First-principles data

Mo2Co3Si4 (Imm2) by DFT (r2SCAN) -> volume 13.5 Å³ per atom
trigonal GaAs5Se6Te3 (P3m1, #156), under biaxial strain of +1.5% in the (0001) plane by rev-vdW-DF2 -> volume 24.8 Å³ per atom
orthorhombic CdTiN2 (Pna2_1, #33), lattice fixed to that of ZnTiN2 by DFT (r2SCAN) -> mean distance to the nearest neighbour 1.916 Å, mean distance from the Cd site to its 4 nearest neighbours 2.137 Å
tetragonal Nb8Ag (I4/mmm, #139) by DFT (PBEsol) -> elastic constant C33 260.9 GPa, elastic constant C44 48.01 GPa, Poisson's ratio (Hill average) 0.387, longitudinal speed of sound in a polycrystal 5.148 km/s, transverse speed of sound in a polycrystal 2.213 km/s, elastic Debye temperature 286.8 K
Ti2MnPt2CuMg2 (P-4m2) by hybrid DFT (HSE06) -> density of states within about 0.2 eV of the Fermi level 0.305 states/eV per atom
tetragonal Cr5Ir (P4/mmm, #123) by PBEsol+SOC (remark: doubtful) -> density of states within about 0.2 eV of the Fermi level 0.955 states/eV per atom, largest spin moment on one atom 1.819 μB, largest orbital moment on one atom, in size 0.100 μB
tetragonal CaCdZnSi2 (I-4m2, #119) by HISS -> density of states within about 0.2 eV of the Fermi level 0.135 states/eV per atom
rhombohedral MgMnRh2 (R-3m, #166) by PET-OMat-S (machine-learned potential) -> bulk modulus 140 GPa
fcc iron, under uniaxial strain of -1% in the [110] direction by DFT (PBEsol) -> magnetic moment 0.37 μB per atom; vs lab value: Fe (fcc, Fm-3m): saturation moment per atom = 2.5 μB (film, metastable fcc, epitaxial, high-spin, lattice constant 3.65 A)
monoclinic Zr6B3N2 (C2/m, #12) by BEEF-vdW -> density of states within about 0.4 eV of the Fermi level 0.443 states/eV per atom
tetragonal CaCuFeGe2 (I-4m2, #119) by DFT (PBEsol) (remark: not the ground state) -> density 6.057 g/cm³, mean distance to the nearest neighbour 2.536 Å, lattice constant a 4.047 Å, lattice constant c 10.20 Å, mean distance from the Cu site to its 4 nearest neighbours 2.386 Å
tetragonal MoMnPt4Al2 (P4mm, #99) by MS0 -> density of states within about 0.4 eV of the Fermi level 0.554 states/eV per atom, largest spin moment on one atom 3.881 μB
Pb4SnS4Te (I4mm), +1% uniaxial strain along [100], other dimensions held by hybrid DFT (HSE06) -> calculated band gap 0.86 eV
cubic krypton (Kr) (Fm-3m, #225), pressurized to 4 GPa by DFT (r2SCAN) (remark: doubtful) -> hole mass (harmonic mean over directions) 1.210 m_e
orthorhombic RhNiAgIn3 (Amm2, #38), under biaxial strain of -1% in the (001) plane by BEEF-vdW -> volume 17.9 Å³ per atom
tetragonal NaIn3Sb2Te2 (P-4m2, #115) by PET-MAD-S 1.6 (machine-learned potential) -> bulk modulus 31 GPa